Crystal & Case & Method & Theoretical band gap [eV] & observed \\
\hline
orthorhombic InS(010) & slab thickness = 21.4 Å & PBEsol0 & 0.0 & bulk InS (orthorhombic, Pnnm): band gap 2.07 eV (4.2 K) \\